Calculated properties

Bi2S3 (bismuth sulfide) (R-3c) / rev-vdW-DF2 (remark: without LO-TO splitting) / top zone-centre optical mode: 275 cm-1
zinc germanide Zn2Ge (Fm-3m), lattice fixed to that of Zn2Si / LDA / N(E) within ~0.2 eV of E_F: 0.191 states/eV per atom / average Fermi velocity: 10.48 10⁵ m/s